{"compound": "(001)-oriented tetragonal LaRh4Ge2 surface", "space_group": "P42/mnm, tetragonal", "system": "film thickness 9.7 Å", "method": "r2SCAN", "surface formation energy [J/m2]": 1.88}
{"compound": "(110)-oriented tetragonal CeC2 surface", "system": "film thickness 15.7 Å", "method": "r2SCAN", "surface formation energy [J/m2]": 0.82}
{"compound": "rock-salt NaCl", "space_group": "Fm-3m", "system": "(001) surface, 5.6 Å film", "method": "r2SCAN", "surface formation energy [J/m2]": 0.20, "expt.": "surface energy 0.3 J/m² ((001) face, extrapolated to 0 K, cleavage or contact angle)"}
{"compound": "(10-10)-oriented trigonal Hf2Zr3N4 surface", "space_group": "P-3m1, trigonal", "system": "film thickness 5.6 Å", "method": "r2SCAN+SOC", "remark": "doubtful: it includes the strain energy of another functional's geometry", "surface formation energy [J/m2]": 2.53}
{"compound": "(001)-oriented tetragonal Pt8Te surface", "space_group": "I4/mmm, tetragonal", "system": "film thickness 7.9 Å", "method": "HSE06", "remark": "doubtful: it includes the strain energy of another functional's geometry", "surface formation energy [J/m2]": 1.61}
{"compound": "(110)-oriented tetragonal W3GeSi5 surface", "space_group": "I4mm, tetragonal", "system": "film thickness 6.8 Å", "method": "N12", "remark": "doubtful: it includes the strain energy of another functional's geometry", "surface formation energy [J/m2]": 2.58}
{"compound": "(001)-oriented monoclinic VP4 surface", "space_group": "C2/m, monoclinic", "system": "film thickness 9.8 Å", "method": "MACE-MPA-0 (machine-learned potential)", "surface formation energy [J/m2]": 1.37}
{"compound": "(100)-oriented tetragonal NbPd4 surface", "space_group": "I4/m, tetragonal", "system": "film thickness 12.5 Å", "method": "SevenNet-l3i5 (machine-learned potential)", "surface formation energy [J/m2]": 1.86}